DFT (r2SCAN) gives the nickel–silicon anti-site defect pair in LaNi₂Si [R-3m] (charge: 0) a swap energy ΔE_swap for two nearby atoms of 1.51 eV. DFT (r2SCAN) predicts that the (010) KAuO₂ surface [Pmmm] (outermost layer half a layer of K, subsurface AuO₂, from the bulk band edges) has a valence band maximum below the vacuum level of 2.96 eV. r2SCAN+U gives the (10-11) surface of SrZnNiF6 [P-31c] (ending in F over F and Ni, from the bulk band edges) a valence band maximum below the vacuum level of 7.61 eV. r2SCAN+rVV10 with HSE06 band edges predicts that a Se-on-Cl substitution (Se_Cl) in C₂₁H₁₄BrClN₂ [P-1] has a transition level ε(1+/0) measured from the VBM of 0.06 eV, a donor ionization energy (1+/0) of 3.96 eV, an acceptor ionization energy (0/1−) of 2.27 eV and a transition level ε(0/1−) measured down from the CBM of 1.75 eV. r2SCAN with HSE06 band edges predicts that a Cl-on-O substitution (Cl_O) in CsSi(P₂O₇)F [P2₁] (site 2a at 0.3 0.39 0.41) (remark: further charges may be stable) has a transition level ε(1+/1−) measured from the VBM of 4.03 eV and a transition level ε(1+/1−) measured down from the CBM of 3.24 eV. DFT (r2SCAN) gives the (10-10) BaTaS₃ surface [P6₃/mmc] (outermost layer BaS, subsurface 2 S) a vacuum work function of 2.92 eV. r2SCAN with HSE06 band edges gives N on O's site in Sr2RhSbO6 [P21/c] (site 4e at 0.32 0.01 0.26, in the growth that favours it most) (remark: further charges may be stable) a defect formation energy of the 0 charge state for EF at the valence band edge of 3.36 eV and a defect formation energy of the -1 charge state for EF at the valence band edge of 5.06 eV. DFT (r2SCAN) gives the (0001) surface of Yb2O2(CN2) [P-3m1] (ending in O over Yb) a mean of the two principal surface stresses (tension positive) of 4.8 N/m. DFT (r2SCAN) predicts that a neutral missing O atom (V_O) in Ba₅Nb₄O₁₅ [P-3m1] (site 6i at 0.16 0.84 0.39, O-rich) has a ΔEf without atomic relaxation of 6.44 eV and a change in net magnetic moment of 0.0 μ_B. r2SCAN with HSE06 band edges gives an Al-on-Mg substitution (Al_Mg) in antifluorite Mg₂Ge (in the growth that favours it most) a defect formation energy of the +1 charge state for EF at the valence band edge of 0.04 eV and a defect formation energy of the 0 charge state for EF at the valence band edge of 0.54 eV. DFT (r2SCAN) gives a neutral V vacancy in A15 V3Pt [Pm-3n] (V-rich) a formation enthalpy of 2.63 eV. hybrid DFT (HSE06) predicts that the (100) Cd₂Si₂AsP₃ surface [C2] (outermost layer half a layer of AsP, subsurface CdSi, from the bulk band edges) has a valence band maximum below the vacuum level of 5.91 eV. DFT (r2SCAN) gives the (21-34) surface of In6IrO12 [R-3] (ending in O over In6IrO10) an occupied surface-state energy relative to the VBM of 0.33 eV and a mean of the two principal surface stresses (tension positive) of 0.8 N/m. r2SCAN+rVV10 predicts that the (401) Ge₂AsS₂ surface [C2/m] (outermost layer S, subsurface Ge, S, As, Ge, S and Ge) has a vacuum work function of 4.59 eV. DFT (r2SCAN) gives the (001) La₂SnO₅ surface [Pnma] (outermost layer O, subsurface O and Sn, from the bulk band edges) a valence band maximum below the vacuum level of 5.90 eV. r2SCAN+rVV10 with HSE06 band edges predicts that Ga on Sn's site in Sn(IO3)4 [P-1] has an acceptor ionization energy (0/1−) of 0.79 eV and a transition level ε(0/1−) measured down from the CBM of 3.42 eV. r2SCAN with HSE06 band edges predicts that a vanadium-on-Sn substitution in tetragonal SrSnO₃ has a zero-phonon line energy E_ZPL for capture of a hole by the defect with charge 0 of 2.54 eV, a Franck-Condon shift dFC for capture of a hole by a center of charge 0 of 0.86 eV, an average phonon energy for hole capture in charge state 0 of 74 meV, a lower-bound estimate of the Huang–Rhys parameter S for hole trapping in charge state 0 of 11.7, a classical activation barrier to radiationless hole capture at a centre of charge 0 of 0.82 eV and a luminescence band maximum for radiative capture of a hole by the defect with charge 0 of 1.68 eV. r2SCAN+rVV10 predicts that TaNSe [R-3m] has a χ (monolayer) of 5.19 eV, a layer thickness d (between outermost atomic centres) of 6.24 Å, a strain ε of the layer when freed from the bulk of 0.0 %, a centre-to-centre layer separation in the crystal of 9.50 Å and a minimum interlayer atom–atom distance of 3.83 Å. DFT (r2SCAN) predicts that the (11-23) surface plane of YAB (YAl₃(BO₃)₄) (outermost layer O, subsurface 2 O, from the bulk band edges) has an electron affinity χ of 1.51 eV. r2SCAN with HSE06 band edges predicts that the H interstitial (Hᵢ) in LaPS [Pnma] (in the growth that favours it most) (remark: further charges may be stable) has an E_form (EF at midgap) of 1.10 eV. r2SCAN with HSE06 band edges gives a C-on-As substitution (C_As) in CaCuAs [P6₃/mmc] (in the growth that favours it most) a defect formation energy of the 0 charge state for EF at the valence band edge of 2.29 eV and a defect formation energy of the -1 charge state for EF at the valence band edge of 2.29 eV. r2SCAN+U predicts that ZnMn₂O₄ [I4₁/amd] has a dNN(Mn–O) of 1.93 Å and a dNN(Zn–O) of 1.97 Å. r2SCAN with HSE06 band edges predicts that an Al-on-B substitution (Al_B) in CaMgB₁₄ [Imma] (site 16j at 0.16 0.06 0.84, in the growth that favours it most) has an E_form (EF at midgap) of 3.89 eV. DFT (r2SCAN) predicts that a Mg-on-Si substitution neighboring a P-on-C substitution (Mg_Si–P_C) in 4H-SiC has a lowest energy found at a separation of 3.15 Å relative to the nearest-neighbor pair (charge state -1) of -0.11 eV, a lowest energy found at a separation of 3.61 Å relative to the nearest-neighbor pair (charge state -1) of 0.22 eV and a lowest energy found at a separation of 4.4 Å relative to the nearest-neighbor pair (charge state -1) of 0.37 eV.